Calculated properties

With r2SCAN, we obtain for RaPdBr6 [R-3m] a volume of 31.6 Å³/atom.